First-principles data

compound & symmetry & system & theory & remark & result \\
\hline
bare (100) face of TiN & - & C atom (in C9H21O3Ti; bonded to H, O and 2 C; one of 3 alike) of the adsorbed product of the step Ti(OiPr)4 → Ti(OiPr)3* + OiPr*, surface coverage 0.86 nm⁻² & RPBE ΔSCF on r2SCAN+rVV10 geometries & not checked against measurements; not fully relaxed in its magnetic state; the product may have lower forms; the hole is probably overscreened in this small cell & core-level C 1s binding-energy shift (relative to C bonded to H, O and 2 C in gaseous Ti(OiPr)4, after adding the adsorbate-free surface's work function) -1.35 eV \\
cubic Zn4SeS3 & P-43m & Ni-on-Zn substitution (Ni_Zn), ordered alloy & hybrid DFT (HSE06) & this method missed its lab check on levels & luminescence band width at 300 K for capture of a hole by the defect with charge -1 0.29 eV \\
wurtzite zinc oxide & - & S_i diffusion, path: the lowest for long-range travel within one plane, charge +2 & DFT (PBEsol) & a rival form or path lies close; not checked against measurements & lowest principal value of the elastic dipole difference, saddle point minus orientation-averaged ground state (positive = expansive) -8.1 eV; intermediate principal value of the saddle-point elastic dipole tensor relative to the orientation-averaged ground state (positive = expansive) -5.4 eV; largest principal value of the saddle-point elastic dipole tensor relative to the orientationally averaged ground-state dipole tensor (positive for lattice expansion) -2.4 eV \\
*Co(CH3C(O)CC(CH3)O)(acac) → *Co(acac) + *CH3C(O)CC(CH3)O over CoSi2(110) (Co/Si termination, acac = acetylacetonate) & - & acac: acetylacetonate & harmonic transition-state theory on rev-vdW-DF2 & this method missed its lab check on barriers; the surface itself rearranges; the barrier may be too low, as DFT didn't follow the whole path; the barrier may be far too high, as the path may not begin at the reactant's lowest pose & log10 of the site-normalized backward rate constant in s⁻¹ at unit coverages, 300 °C -8.7 \\
N(CH3)2* → CH3NCH2* + H* on C-precovered, Si-terminated NbSi2(10-12) (5.9 C/nm²) & - & surface cell area 1.53 nm² & RPBE//rev-vdW-DF2 & the surface itself rearranges; the layer rearranges into a lower form than its reference; the layer has a lower arrangement that the search missed; counts from the reactant's rearranged layer; the top may be too high, as its layer is in a higher form than the reactant's; the search may have missed a lower arrangement of the layer; the layer is metastable; a lower path, on which other bonds change too, may exist; the barrier may be too low, as DFT didn't follow the whole path & activation energy (E_a) relative to the adsorbed reactant state 1.49 eV \\
cubic Al2Lu & Fd-3m & complex of an O interstitial defect and the Lu vacancy (O_i–V_Lu) & RPBE & not checked against measurements & relative formation energy of O (most stable site = 0) under extreme Al-rich conditions, at which a native defect forms at no energy cost 0.39 eV; relative formation energy of O (most stable site = 0) under extreme Lu-rich conditions, at which a native defect forms at no energy cost 2.37 eV; E_f − E_f,min for O sites at mid-range chemical potentials 1.38 eV \\
the transition state of the gas-phase ligand exchange Ir(cod)Cp + Al(CH3)3 → Ir(CH3)(cod) + Al(CH3)2Cp & - & singlet path; cod: 1,5-cyclooctadiene & ωB97X-D3(BJ) & - & magnitude of the imaginary wavenumber 72 cm⁻¹; Ir–Al distance for the extra bond between the two reactants 2.37 Å; MBO(Ir–Al) for the additional bond between reactants 1 and 2 0.64; q_Hirshfeld (first reactant fragment) 0.07 e \\
bare Ru(0001) & - & gain peak (mostly the umbrella of CH3 bonded to three Ru) in the infrared difference spectrum (after less before, reacting groups only, field normal to the surface, 20 cm-1 line width) of the step InMe3 → InMe2* + Me*, 1.0 nm² cell & r2SCAN+rVV10 & such values missed their lab check in r2SCAN+rVV10; the product may have lower forms & harmonic vibrational wavenumber ν̃ 1184 cm⁻¹ \\
gas-phase dissociative ionization e⁻ + Sb(NEtMe)2(OH) → Sb(NEtMe)2 + OH⁺ + 2 e⁻ & - & - & r2SCAN-D4//ωB97X-D3(BJ) & not checked against measurements & thermochemical threshold at 0 K 16.54 eV \\
orthorhombic titanium disilicide & Cmcm & P bound to the Ti vacancy, P in 8-fold Si coordination & DFT (r2SCAN) & - & closest P-Si contact 2.30 Å; distance from P to the nearest ideal Ti lattice site (vacant) 0.72 Å \\
arsenic dangling bond with two Ga neighbours and one Al neighbour plus an added H atom, near an Al2O3/GaAs(001) (As-terminated) interface & - & interface 2: GaAs(001)/Al2O3, lower GaAs face, As termination, 1.0 Å into GaAs & hybrid DFT (HSE06) & one site in one model; one charge is only metastable; a lower structure may be missing; a nearby site is lower; a lower state of another sort isn't counted; this method missed its lab check & thermodynamic charge transition level ε(+1/0) referenced to the GaAs valence band maximum -0.35 eV \\
amorphous indium gallium zinc oxide with an atomic ratio of In:Ga:Zn = 2:1:3 & - & O atom (bonded to 2 In and 2 Zn; 3.70 Å from the defect) at an O vacancy (charge +2; the missing O was bonded to 3 In and 1 Zn; nearest metals Zn at 2.1 Å, In at 2.2 Å, In at 2.4 Å, In at 2.6 Å and In at 3.5 Å) & DFT (r2SCAN) & not checked against measurements; a learned potential made the glass; includes a lasting rearrangement of the glass; without the cell's charged background, about 0.2 eV higher per unit of positive charge; with the core hole its sign may differ & initial-state O 1s core-level binding energy shift relative to the O average in the defect-free film 0.30 eV; O 1s binding energy shift in the initial-state approximation, relative to the same atom without the defect 0.14 eV \\
α-cristobalite SiO2(101) at a hydroxyl coverage of 4.9 nm⁻² (one OH per silanol Si) & - & reaction O-Pd(acac)* + N2H4 → O-Pd(NHNH2)* + Hacac (co-reactant's ligand exchange; following O-H* + Pd(acac)2 → O-Pd(acac)* + Hacac; the grafted Pd is bonded to one O and one OH of the surface), 1.63 nm² supercell & r2SCAN+rVV10 & so low a frequency is only rough & TS imaginary frequency (lower bound) 78 cm⁻¹ \\
gaseous SiH3(SH) & - & name: (sulfanyl)silane & binary-encounter-Bethe (BEB) theory on G0W0 levels//ωB97X-D3(BJ) & not checked against measurements & Maxwell-averaged electron ionisation rate coefficient ⟨σv⟩ at T_e = 2 eV 2.4e-16 m³/s; Maxwell-averaged electron ionisation rate coefficient ⟨σv⟩ at T_e = 3 eV 2e-15 m³/s; Maxwell-averaged electron ionisation rate coefficient ⟨σv⟩ at T_e = 5 eV 1.4e-14 m³/s; Maxwell-averaged electron ionisation rate coefficient ⟨σv⟩ at T_e = 10 eV 6.8e-14 m³/s \\
2H-MoS2 (P63/mmc) substitutionally doped with niobium to 5.8×10²⁰ cm⁻³ (3.12% of the molybdenum sites) & - & layered crystal in bulk form, neutral dopant superlattice, r2SCAN+rVV10 cell parameters of the undoped host, SOC excluded & r2SCAN on r2SCAN+rVV10 geometries & not checked against measurements & doping-induced valence band edge shift (aligned at the host cores) 0.058 eV; unfolded spectral weight of the valence band maximum 97 %; projection of the VBM state onto Nb 2.4 %; host-core-aligned shift of the conduction band minimum (CBM) with doping 0.026 eV; retained spectral weight at the conduction band minimum (CBM) 97 %; Nb character of the CBM 0.4 % \\
amorphous indium gallium zinc oxide with an atomic ratio of In:Ga:Zn = 2:1:2 & - & Ga atom (bonded to 4 O; 3.56 Å from the defect) at interstitial H (charge +1; as a hydroxyl; nearest metals Zn at 2.4 Å, In at 2.7 Å, In at 2.7 Å, In at 2.8 Å and Zn at 2.9 Å) & DFT (r2SCAN) & not checked against measurements; a learned potential made the glass; without the cell's charged background, about 0.2 eV higher per unit of positive charge; with the core hole its sign may differ & initial-state Ga 1s core-level binding energy shift relative to the Ga average in the defect-free film -0.58 eV; Ga 1s binding energy shift in the initial-state approximation, relative to the same atom without the defect -0.04 eV \\
HfZrO4 & Pc & W on Hf's site next to a vacancy of Hf, polar orthorhombic phase, Hf and Zr in alternate (001) planes, charge -3, spin 1/2, about C1 symmetry, nucleus: Zr with 7 O at 1.94 to 2.46 Å, 3.87 Å from the atom with the most spin & hybrid DFT (HSE06) & hardly checked against measurements for such a metal; the isotropic part is numerically unsure by about 3 MHz; the isotropic part lacks core polarization & ⁹¹Zr Fermi contact term A_iso -5.73 MHz \\
orthorhombic silicon carbodiimide nitride & Aea2 & Be-on-C substitution (Be_C) & DD-RSH-CAM & - & (4+/3+) thermodynamic transition level above the valence band edge 1.51 eV; (4+/3+) thermodynamic transition level below the conduction band edge 5.95 eV; (0/-) thermodynamic transition level above the valence band edge 3.36 eV; (0/-) thermodynamic transition level below the conduction band edge 4.10 eV; (-/2-) thermodynamic transition level above the valence band edge 4.23 eV; (-/2-) thermodynamic transition level below the conduction band edge 3.23 eV \\
adsorbed S atom on Al3Ta(110) with Al termination & - & 1.4 S/nm², most stable site & BEEF-vdW on rescaled rev-vdW-DF2 geometries & the same calculation in rev-vdW-DF2 missed its lab check on pure metals & S adsorption energy E_ads referenced to gas-phase H2S minus H2 (negative values are exothermic) -1.84 eV \\
4H-silicon carbide & - & complex of a B-on-C substitution and a Be-on-Si substitution (B_C–Be_Si), 4H polytype, charge -2, spin 1/2, on the hexagonal site of Si and the quasi-cubic site of C, about Cs symmetry, nucleus: C with 3 Si at 1.84 to 1.85 Å and 1 Be at 1.85 Å, 3.11 Å from the atom with the most spin, mean of 2 alike & hybrid DFT (HSE06) & - & A(¹³C) principal value (smallest in magnitude) 10.2 MHz; A(¹³C) principal value (second largest in magnitude) 10.4 MHz; largest-magnitude principal component of the carbon-13 HFC tensor 22.0 MHz; core spin-polarisation contribution to the ¹³C Fermi contact term -3.60 MHz \\
C5H5 adsorbed on the (100) surface of rhodium & - & - & rev-vdW-DF2 & this method missed its lab check & formation energy with CH4(g) and H2(g) as reference states 3.15 eV \\
a 4-atom Zn cluster on bare β-Si3N4(0001) & - & unreacted with the surface & r2SCAN+rVV10 & this method missed its lab check; the surface is metastable, as it has a lower form & energy of the heaped or upright form relative to the flat-lying form 0.43 eV \\
(110) face of bare tantalum & - & ordered monolayer of the alkyne C20H38 (R-C≡CH → RCC* + ½ H2, R = octadecyl), 2-molecule cell, 5.21 molecules/nm² & r2SCAN+rVV10 on rev-vdW-DF2 geometries & not checked against measurements & reaction energy per molecule relative to the uncoated surface and gas-phase molecules (negative = favorable) -5.70 eV; work function Φ of the uncoated substrate 5.00 eV \\
cubic cadmium telluride & - & Sc-on-Cd substitution (Sc_Cd), net charge +1 e & DFT (r2SCAN) & - & average partial charge from Bader analysis of 4 tellurium atoms 2.8 Å away from the defect center -0.81 e; average partial charge from Bader analysis of 11 cadmium atoms 4.7 Å away from the defect center 0.60 e \\
cubic rhodium aluminide & Pm-3m & Si diffusing by the vacancy mechanism, starting from Si_Rh + V_Rh, lowest-energy pair with Si moved to the Al site & DFT (r2SCAN) & - & net atomic charge of Si from Bader analysis, lowest-energy state 0.33 e; Si magnetic moment in the lowest-energy configuration 0 Bohr magnetons; ΔV_rel (ground state) -1.7 Å3; d_min(Si-Rh) in the lowest-energy configuration 2.43 Å; d_min(Si-Al) in the lowest-energy configuration 2.60 Å \\
amorphous indium gallium zinc oxide with an atomic ratio of In:Ga:Zn = 1:2:1 & - & Ga atom (with a share of the trapped electrons; neighbours O at 1.90, 1.92 and 1.93 Å; nearest metal Zn at 2.49 Å; 1.69 Å from the defect) at an O vacancy (charge 0; the missing O was bonded to 2 Ga and 1 Zn; nearest metals Zn at 1.6 Å, Ga at 1.7 Å, Ga at 2.3 Å, Ga at 2.8 Å and Zn at 3.7 Å) & r2SCAN ΔSCF & not checked against measurements; a learned potential made the glass & Ga 2p core-level binding energy shift relative to the Ga average in the defect-free film -0.66 eV \\
cubic zinc sulfide & F-43m & Mg replacing Zn at a full screw dislocation, Burgers vector 1/2⟨110⟩, line along ⟨110⟩, core structure: shuffle set, in the middle of a six-membered ring, one defect per 15.2 Å of line & HSE06 on r2SCAN geometries & the same calculation in r2SCAN missed its lab check in Si & binding energy to the dislocation (positive = attractive) at a Fermi level 0.13 eV above the VBM 0.31 eV; binding energy to the dislocation (positive = attractive) at a Fermi level 3.19 eV above the VBM 0.31 eV \\
V_O near the a-HfO2/a-Al2O3 interface & - & 3.0 Å from interface 1 in a-Al2O3, coordinated by 3 Al & hybrid DFT (HSE06) & one site in one model; a metastable level; not converged with the cell's size; this method missed its lab check & (+1/0) charge transition level above the VBM of amorphous HfO2 3.90 eV; conduction band minimum of amorphous HfO2 minus the (+1/0) charge transition level 1.66 eV; (+1/0) charge transition level above the VBM of amorphous Al2O3 3.94 eV; conduction band minimum of amorphous Al2O3 minus the (+1/0) charge transition level 1.50 eV \\
the reaction Al(CH3)3* → Al(CH3)2* + CH3* on Al/Ni-terminated NiAl(110) precovered with 3.2 CH2CHCH2 per nm² & - & 0.94 nm² cell & harmonic transition-state theory on optB88-vdW//rev-vdW-DF2 & the same calculation in rev-vdW-DF2 missed its lab check on clean surfaces' barriers; the saddle has no imaginary mode on a rigid slab & log10 of the site-normalized backward rate constant in s⁻¹ at unit coverages, 300 °C 6.6 \\
pristine monoclinic HfO2(001) & - & surface Hf atom (bonded to 5 O, and to F of the adsorbate; 0.8 Å below the adsorbate-free surface's top heavy atom) beside reacted F2 (split into 2 × F (on Hf)), surface coverage 0.95 nm⁻² & PBEsol ΔSCF on r2SCAN+rVV10 geometries & its lab check passed, but had no case like this; the surface is metastable, as it has a lower form; its calibration, in a metal, may not carry over; other products may be lower; less sure for a transition metal in a compound & BE(Hf 4f7/2) relative to E_vac of the surface prior to adsorption (single-line experimental calibration) 21.73 eV \\
gas-phase protolysis Ni(tmeda)Cl2 + HN(CH3)2 → Ni(N(CH3)2)(tmeda)Cl + HCl & - & tmeda: tetramethylethylenediamine & r2SCAN-D4//ωB97X-D3(BJ) & the same calculation in ωB97M-V missed its lab check on transition metals' reaction enthalpies & enthalpy of reaction at 298 K 138.5 kJ mol⁻¹ \\
bixbyite indium oxide & Ia-3 & complex of a Zr-on-In substitution and an O interstitial (Zr_In–O_i), charge -1, on the In site with 6 O at 2.13 to 2.23 Å, atom: Zr with 7 O at 2.02 to 2.37 Å, part of the defect & DFT (r2SCAN) & - & Zr Bader charge q (ground state) 2.64 e \\